DFT results

At the DFT-r2SCAN level, L21 YPd$_{2}$In shows a per-atom electron population of the occupied Y(4d) states of 2.0, an Y 4d-band center vs. E$_{F}$ (occupied states) of -2.75 eV, a per-atom electron population of the occupied Pd(4d) states of 9.3, a Pd 4d-band center vs. E$_{F}$ (occupied states) of -3.16 eV, a per-atom electron population of the occupied In(5s) states of 1.1 and an In 5s-band center vs. E$_{F}$ (occupied states) of -5.99 eV.

At the DFT-r2SCAN level, cubic TaVCr$_{4}$ in F-43m, #216 shows a ⟨q$_{Bader}$⟩(Ta) of 0.67 e, a ⟨q$_{Bader}$⟩(V) of 0.89 e and a ⟨q$_{Bader}$⟩(Cr) of -0.39 e.

According to r2SCAN+rVV10 shifted to the HSE06 gap, monoclinic Li$_{3}$LuBr$_{6}$ in C2, #5 has a direct-transition absorption onset at α = 1 × 10⁴ cm⁻¹ of 5.95 eV, a calculated energy difference ΔE (absorption onset minus band gap) of 0.25 eV, a direct-transition absorption onset at α = 10 × 10⁴ cm⁻¹ of 6.15 eV, a linear absorption coefficient (direct transitions, 589 nm) of 0.00 per μm and an ideal solar conversion efficiency of a 0.5 micron thick PV cell without phonon-assisted absorption of 0.0 %.

At the r2SCAN+rVV10 level, CsAgZnSe2 in Cmme shows a V/N of 28.3 Å³ per atom.

According to r2SCAN+rVV10, tetragonal CuAu$_{2}$GeTe$_{4}$ in I-4, #82 has an average QTAIM atomic volume of Cu of 16.6 Å3, an average QTAIM atomic volume of Au of 28.1 Å3, an average QTAIM atomic volume of Ge of 21.5 Å3 and an average QTAIM atomic volume of Te of 32.9 Å3.

At the DFT-r2SCAN level, cubic ScMgPdIn in F-43m, #216 shows a Sc 3d PDOS at E$_{F}$ (states/eV/Sc atom) of 1.03, a Pd 4d PDOS at E$_{F}$ (states/eV/Pd atom) of 0.30, an In 5s PDOS at E$_{F}$ (states/eV/In atom) of 0.033 and an In 5p PDOS at E$_{F}$ (states/eV/In atom) of 0.49.

At the DFT-r2SCAN level, monoclinic ordered Ta$_{0.5}$Nb$_{2.5}$C$_{2}$ in C2/m, #12 shows an average interband contribution to Im(ε) in the 800–2500 nm range of 35.

According to DFT-r2SCAN, monoclinic LuBiO$_{4}$ in C2/c, #15 has a 44 component of the elastic stiffness tensor in Voigt notation of 46.4 GPa, a 55 component of the elastic stiffness tensor in Voigt notation of 95.9 GPa, a 66 component of the elastic stiffness tensor in Voigt notation of 44.3 GPa, a 15 component of the elastic stiffness tensor in Voigt notation of 10.3 GPa, a 25 component of the elastic stiffness tensor in Voigt notation of -5.1 GPa and a 35 component of the elastic stiffness tensor in Voigt notation of -30.6 GPa.

According to DFT-r2SCAN, hexagonal ScPdAl in P-62m, #189 has a real part of the dielectric constant at a wavelength of 633 nm of -2.0 and an absorptive part ε$_{2}$ of the complex permittivity for 633 nm light of 26.

According to r2SCAN+rVV10, monoclinic Y$_{3}$RhTe in P2$_{1}$/m, #11 has an electronic DOS at the Fermi energy of 0.66 per eV per atom.

According to r2SCAN+rVV10, tetragonal Sr$_{2}$Ca$_{2}$Bi$_{2}$S in I4/mmm, #139 has a B$_{0}$ of 39 GPa.

According to DFT-r2SCAN, tetragonal CaY$_{2}$Ge$_{2}$ in P4/mbm, #127 has a distance between nearest germanium atoms of 2.54 angstrom, a d$_{NN}$(Ca–Ge) of 3.03 angstrom and a d$_{NN}$(Y–Ge) of 3.08 angstrom.

According to DFT-r2SCAN, orthorhombic CeRh$_{2}$Si in Cmcm, #63 has an interband contribution to ε$_{2}$ at 0.5 eV of 57, an interband contribution to ε$_{2}$ at 0.75 eV of 42, an interband contribution to ε$_{2}$ at 1 eV of 32, an interband contribution to ε$_{2}$ at 1.25 eV of 31, an interband contribution to ε$_{2}$ at 1.5 eV of 26 and an interband contribution to ε$_{2}$ at 2 eV of 23.

At the DFT-r2SCAN level, orthorhombic BaAu$_{10}$Bi in Pmmm, #47 shows a real part of the dielectric constant at a wavelength of 633 nm of -6.5 and an absorptive part ε$_{2}$ of the complex permittivity for 633 nm light of 16.

At the r2SCAN+rVV10 level, monoclinic BiSb$_{9}$ in Cm, #8 shows a distance between nearest antimony atoms of 2.91 angstrom and a d$_{NN}$(Bi–Sb) of 3.00 angstrom.

According to DFT-r2SCAN, MgAu5Te in P4/mmm has an interband contribution to ε$_{2}$ at 0.5 eV of 127, an interband contribution to ε$_{2}$ at 0.75 eV of 65, an interband contribution to ε$_{2}$ at 1 eV of 24, an interband contribution to ε$_{2}$ at 1.25 eV of 13, an interband contribution to ε$_{2}$ at 1.5 eV of 14 and an interband contribution to ε$_{2}$ at 2 eV of 13.

At the DFT-r2SCAN level, monoclinic La$_{4}$RhSb in C2/c, #15 shows an optical reflectivity R at 450 nm of 42 %, an optical reflectivity R at 550 nm of 47 %, an optical reflectivity R at 633 nm of 52 % and an optical reflectivity R at 650 nm of 53 %.

At the DFT-r2SCAN level, FeRh9Ir2 in P4/mmm shows a largest sphere-integrated spin magnetisation of 3.37 μB.

At the DFT-r2SCAN level, orthorhombic Y$_{5}$ZrIr$_{6}$ in Cmmm, #65 shows a bare plasma frequency ω$_{pl}$ of 4.39 eV, an RMS Fermi velocity of 6.10 ×10⁵ m/s, an interconnect figure of merit ρλ of 17.6 ×10⁻¹⁶ Ω m², an ω$_{p}$,min of 3.15 eV, a Drude plasma energy (maximum over directions) of 6.14 eV and a figure of merit ρλ along the optimal transport axis of 10.5 ×10⁻¹⁶ Ω m².

According to DFT-HSE06, Tl2SnTeO6 in P-31c has a calculated E$_{g}$ of 2.98 eV.

At the r2SCAN+rVV10 level, tetragonal La$_{5}$RhTe$_{4}$ in I4/mmm, #139 shows an interband contribution to ε$_{2}$ at 0.5 eV of 36, an interband contribution to ε$_{2}$ at 0.75 eV of 22, an interband contribution to ε$_{2}$ at 1 eV of 7.9, an interband contribution to ε$_{2}$ at 1.25 eV of 5.3, an interband contribution to ε$_{2}$ at 1.5 eV of 4.7 and an interband contribution to ε$_{2}$ at 2 eV of 4.2.

According to DFT-r2SCAN, monoclinic ordered PbZr$_{0.5}$Ti$_{0.5}$O$_{3}$ in Cm, #8 has a B$_{0}$ of 117 GPa. Experiment gives PbZr0.5Ti0.5O3 (alloy) a bulk modulus of 76 GPa (ceramic, sample possibly porous).

According to DFT-r2SCAN, tetragonal Ag$_{4}$ZrF$_{10}$ in I4/m, #87 has a net spin moment of 0.13 μB per atom.

At the DFT-HSE06 level, β-glycine (C$_{2}$H$_{5}$O$_{2}$N) in P2$_{1}$, #4 shows a calculated E$_{g}$ of 7.00 eV.

At the DFT-r2SCAN level, rhombohedral Sc$_{4}$MgRuGa$_{2}$ in R-3m, #166 shows a per-atom electron population of the occupied Sc(3d) states of 1.9, a Sc 3d-band center vs. E$_{F}$ (occupied states) of -1.81 eV, a per-atom electron population of the occupied Ru(4d) states of 7.5, a Ru 4d-band center vs. E$_{F}$ (occupied states) of -2.24 eV, a per-atom electron population of the occupied Ga(4s) states of 1.3 and a Ga 4s-band center vs. E$_{F}$ (occupied states) of -6.75 eV.

According to r2SCAN + SOC, yavapaiite-type BaTi(PO$_{4}$)$_{2}$ has a valence-band spin splitting of 0.00 meV, a valence-band spin-splitting coefficient α of 0.00 eV Å, a conduction band spin-splitting energy of 0.00 meV and a k-linear conduction-band spin-splitting coefficient of 0.00 eV Å.

According to r2SCAN+U, monoclinic Fr$_{3}$NpF$_{7}$ in Cm, #8 has an average QTAIM atomic volume of Fr of 41.7 Å3, an average QTAIM atomic volume of Np of 16.4 Å3 and an average QTAIM atomic volume of F of 17.3 Å3.

At the DFT-r2SCAN level, monoclinic Ba$_{6}$MgAg$_{3}$ in P2$_{1}$/m, #11 shows a ⟨q$_{Bader}$⟩(Ba) of 0.87 e, a ⟨q$_{Bader}$⟩(Mg) of -0.86 e and a ⟨q$_{Bader}$⟩(Ag) of -1.44 e.

According to DFT-r2SCAN, La3Zn4Si2 in C2/m has a product of resistivity and electron mean free path along the least favourable axis of 40.4 ×10⁻¹⁶ Ω m².

At the DFT-r2SCAN level, tetragonal Rh$_{3}$Pt$_{5}$ in I-4m2, #119 shows a magnetization of 0.34 T and a spin polarisation at the Fermi level of 21 %.

At the r2SCAN+rVV10 level, Rb4Np3S10 in I4/mmm shows a ⟨q$_{Bader}$⟩(Rb) of 0.84 e, a ⟨q$_{Bader}$⟩(Np) of 2.00 e and a ⟨q$_{Bader}$⟩(S) of -0.94 e.

At the r2SCAN+U level, SrCaNi(PO4)2 in P-1 shows a 11 component of the elastic stiffness tensor in Voigt notation of 138 GPa, a 12 component of the elastic stiffness tensor in Voigt notation of 56.0 GPa, a 13 component of the elastic stiffness tensor in Voigt notation of 67.8 GPa, a 22 component of the elastic stiffness tensor in Voigt notation of 151 GPa, a 23 component of the elastic stiffness tensor in Voigt notation of 51.9 GPa and a 33 component of the elastic stiffness tensor in Voigt notation of 143 GPa.